Calculated properties

hexagonal SnY$_{2}$ (P6$_{3}$/mmc, #194)
functional: r²SCAN
maximum magnetic moment on an individual atom: 0.61 Bohr magnetons
μ$_{0M}$: 0.24 T
absolute value of the spin polarization at E$_{F}$: 17 %
energy change from FM to the most stable non-FM ordering: 27 meV per magnetic atom

tetragonal NiTh$_{2}$ (211) surface (I4/mcm, #140), spin-paired calculation
functional: GGA-PBE
γ$_{surf}$: 1.2 J m-2

pyrite-type platinum dibismuthide
functional: r2SCAN+rVV10
crystallographic density D$_{x}$: 13.34 g/cm3
E$_{compound}$ − E$_{competing}$ phases: 7 meV atom⁻¹
cohesive energy (E$_{coh}$): 4.01 eV per atom
DOS at E$_{F}$: 0.27 per eV per atom
measured: density 13.526 g/cm³ (pyrite, 298 K)

cubic Be$_{4}$P$_{6}$N$_{12}$S (I$\bar{4}$3m, #217)
functional: HSE06
computed minimum direct band gap: 5.91 eV

(2/3 CH$_{3}$ + 1/3 SiH$_{3}$)/Ge(111) (ε = +1.2%)
functional: our DFT code (LDA)
remark: counted from the hydrogen-terminated face
surface stress change: -0.0761 N/m

C defect in Al$_{30}$Ga$_{16}$B$_{2}$N$_{48}$ (−2% strain)
functional: VASP (PBEsol, Makov-Payne)
energy depth of the (+/−) defect level: 0.178 eV
vertical (optical) ionisation energy: 1.80 eV

TlCdAsS₃ (Cmce, No. 64)
functional: DD-RSH-CAM
computed E$_{g}$ (DD-RSH-CAM): 2.64 eV

Hf$_{2}$Sm$_{2}$O$_{7}$ pyrochlore (111) surface
functional: r²SCAN
remark: may be polar
γ$_{surf}$: 1.7 J m-2

RbSnTeCl (Pmn21)
functional: HSE06
computed minimum direct band gap: 1.27 eV
crystallographic density D$_{x}$: 4.23 g/cm3

ThCr2Si2-type PrNi2As2 (I4/mmm)
functional: r²SCAN
remark: 4f levels left out
computed E$_{g}$: 0.0 eV

rock-salt caesium hydride
functional: r2SCAN+rVV10
hydrogenic acceptor binding energy: 236.29 meV
effective Bohr radius of a hydrogenic acceptor: 4.0 Å
hydrogenic donor binding energy: 135.07 meV
effective Bohr radius of a hydrogenic donor: 6.7 Å
static dielectric constant for point-charge screening: 8.1

scheelite lanthanum orthoniobate
functional: PET-OMat, on slabs that it relaxed and DFT didn't
weighted surface energy of the Wulff shape (slabs relaxed by MLIP only): 0.76 J m-2
fraction of the equilibrium crystal shape covered by its dominant {hkl} family, from slabs relaxed only with a machine-learning potential: 36 %
Wulff shape flatness (slabs relaxed with an MLIP only): 1.29
equilibrium morphology elongation from slabs optimized solely with a machine-learned force field: 1
Wulff particle sphericity Ψ (slabs relaxed by MLFF only): 0.94

tetragonal SnMgLaSb (P4/nmm, #129)
functional: r²SCAN
crystallographic density D$_{x}$: 5.95 g/cm3
E$_{compound}$ − E$_{competing}$ phases: 75 meV atom⁻¹
cohesive energy (E$_{coh}$): 3.64 eV per atom
DOS at E$_{F}$: 0.27 per eV per atom

WS2, doped with 10^20.43 cm⁻³ Nb, grown at 1100 °C with anion share 0.85
functional: HSE06 defect energies with mass action
log10 p (cm^-3): 20.43
supersaturation of the dopant: -0.180 eV

monoclinic thorium tritelluride (ThTe$_{3}$) (P2$_{1}$/m, #11)
functional: r2SCAN+rVV10
crystallographic density D$_{x}$: 7.12 g/cm3
E$_{compound}$ − E$_{competing}$ phases: -26 meV atom⁻¹
cohesive energy (E$_{coh}$): 4.57 eV per atom
measured: density 7.4 g/cm³ (monoclinic, pycnometric)

BeCN2 (Pna21), interstitial H
functional: r²SCAN
relaxation volume of one H interstitial: 6.8 Å3
change in total magnetization of the cell upon insertion of one H atom: 1 Bohr magnetons